Calculated properties

crystal & space group & theory & electronic DOS in a window of about ±0.2 eV centered on the Fermi energy [states/eV per atom] & Hill shear modulus [GPa] & E$_{VRH}$ [GPa] & Poisson's ratio (Voigt–Reuss–Hill average) & longitudinal sound velocity v$_{l}$ (polycrystalline) [km/s] & transverse sound velocity v$_{t}$ of the polycrystalline aggregate [km/s] \\
\hline
potassium silver bismuth arsenide K$_{2}$Ag$_{4}$BiAs & Pmm2 & HSE06 & 0.069 & 9.24 & 24.12 & 0.305 & 2.394 & 1.268 \\